Calculated properties

With r2SCAN, we obtain for C3N6Pr2 (space group C2/m) a density of 4.18 g/cc and a decomposition energy (negative if stable) of -318 meV atom⁻¹.
With r2SCAN, we obtain for NbSbZr (space group I4/mmm) a total magnetic moment per atom of 0.00 μB/atom.
With r²SCAN+rVV10, we obtain for Ag2HgSe2SiTe2 (space group C2) an atomic volume of 27.6 Å³ per atom.
Calculations on Bi4Pt3Te2 (space group C2/m) with r²SCAN+D4 yield a total magnetic moment per atom of 0.00 μB/atom.
Calculations on α-neodymium sesquisulfide with HSE06+D3 yield an atomic volume of 22.7 Å³ per atom.
With r2SCAN, we obtain for the (110) surface of Co2FeAl (space group Fm-3m) an energy of adsorption of H2O (r²SCAN meta-GGA) of -0.41 eV, an energy of adsorption of NH3 (r²SCAN meta-GGA) of -0.75 eV and a r²SCAN relative adsorption energy ΔΔE_ads(H2O − NH3) of 0.34 eV.
With r2SCAN, we obtain for GePd4 (space group P-1) a modulus of rigidity (G) of 36 GPa and a Young's modulus E of 101 GPa.
Calculations on FMoO4Sm (space group P21/c) with HSE06 yield a density of 5.28 g/cc.
With r2SCAN, we obtain for Mg2AlAsN4 (space group P1) a stabilisation energy of the self-trapped hole relative to the delocalised hole of 0.383 eV and a depth of the hole polaron level of 0.99 eV.
Calculations on mercurous nitrite (space group P21/c) (temperature: 300, doping: 20) with r²SCAN with spin-orbit coupling yield an inertial (conductivity) effective mass at 300 K with 10²⁰ electrons/cm³ of 2.39 m0, a (S²σ)_max for electron doping (CRTA, τ = 10 fs, T = 300 K) of 10.3 μW/(cm K²), a (S²σ)_max for electron doping along the highest-PF axis (CRTA, τ = 10 fs, T = 300 K) of 19.3 μW/(cm K²), a hole conductivity effective mass m*c (p = 10²⁰ cm⁻³, T = 300 K) of 1.27 m0, a power factor S²σ at optimal hole doping at 300 K for a relaxation time of 10 fs of 7.4 μW/(cm K²) and a maximum p-type power factor along the best axis at 300 K (τ = 10 fs) of 14.2 μW/(cm K²).
With r²SCAN+rVV10, we obtain for NbO4Ru(100) (space group I41md) a vacuum work function of 5.88 eV.
Calculations on zinc titanium nitride (space group I-42d) with r2SCAN yield a ΔHf of -1.05 eV per atom.
With r2SCAN, we obtain for Co_i in TaW (space group Fd-3m) (remark: sensitive to the k-mesh, with the framework broken) an Eb of one added Co atom of -4.99 eV.
Calculations on LuAP perovskite(010) with band alignment in G0W0 (on r²SCAN's bands) yield a G₀W₀ ionisation potential (IP) of 7.38 eV and an electron affinity χ at the G_0W_0 level of -1.42 eV.
With r²SCAN+rVV10, against HSE06's band edges, we obtain for Ag_Zn in As4MgSn2Zn (space group I-4) an acceptor CTL w.r.t. VBM of 0.17 eV, a trap depth of the deepest defect level, relative to the nearest band edge of 0.17 eV, a defect emission peak energy of 0.74 eV and a classical barrier for nonradiative carrier capture of 2.02 eV.
Calculations on antiperovskite Ca3OPb with r²SCAN+rVV10 yield a ΔHf of -1.80 eV per atom.
Calculations on the (103) surface of Sc4AuGa3 (space group P4/mmm) with r²SCAN+rVV10 yield a vacuum work function of 3.84 eV.
With PBEsol, we obtain for Ga2Ti (space group I41/amd) an atomic volume of 15.1 Å³ per atom.
With HSE06+D3, we obtain for Ag2GeHgSe4 (space group I-4) a computed energy band gap of 0.90 eV.
With r²SCAN+rVV10, we obtain for neutral V_Al in Al5Sb3Te3 (space group Pmm2) (Al-rich) an energy of formation of 2.15 eV.
Calculations on B2MgO6Pb2 (space group C2/m) with r2SCAN yield a computed energy band gap of 3.12 eV.
Calculations on Hf5N5Sc (space group C2/m) with r²SCAN+rVV10 yield a ΔHf of -1.90 eV per atom.
With r2SCAN, we obtain for Al2Fe3Si4(010) (space group Cmcm) (no spin) a specific surface energy of 1.95 J/m^2.
Calculations on a neutral O vacancy in Y3CuO6 (space group P-1) (O-rich) with r2SCAN yield an energy of formation of 2.19 eV.
Calculations on rubidium lead tribromide(001) (space group Cmcm) with r²SCAN+rVV10 yield a specific surface energy of 0.27 J/m^2.
Calculations on CaLa4N4 (space group I4/m) with r2SCAN yield a compression modulus of 82 GPa.
With DD-RSH-CAM with spin-orbit coupling, we obtain for Mg7O12SnZn4 (space group P3m1) a computed energy band gap of 2.49 eV.
With r²SCAN+rVV10, we obtain for GeHf3(121) (space group P42/n) a vacuum work function of 4.01 eV.
Calculations on GeS4Tl4 (space group Cc) with r2SCAN yield a ΔHf of -0.51 eV per atom.
Calculations on MnP-type palladium monogermanide(011) (space group Pnma) with the study of adsorption in HSE06+D4 (starting from r²SCAN's structures) yield a hydrogen adsorption energy E_ads at the HSE06-D4 level of -0.24 eV, a sulfur adsorption energy E_ads at the HSE06-D4 level of -0.52 eV and an E_ads(H) − E_ads(S) (HSE06+D4) of 0.27 eV.
Calculations on Ga3Hf5(10-12) (space group P63/mcm) with r2SCAN yield a specific surface energy of 1.91 J/m^2.
Calculations on CaF4Sr (space group P4/mmm) with r²SCAN+rVV10 yield a density of 3.87 g/cc, a decomposition energy (negative if stable) of 17 meV atom⁻¹ and an E_coh of 5.54 eV per atom.